Simulation summary

PET-OMat-S+D3(BJ) (machine-learned potential) run on Sn3Ge5 in P3m1, neutral Sn vacancy (site 1 of 3), 32-atom cell, Sn-rich finished: formation energy = 1.92 eV
PBE run on fluorite CdF2 in Fm-3m, (110) surface, 7.5 Å film finished: electron affinity = 4.42 eV [measured: CdF2 (fluorite, Fm-3m): electron affinity = 4 eV (single crystal, photoemission yield)]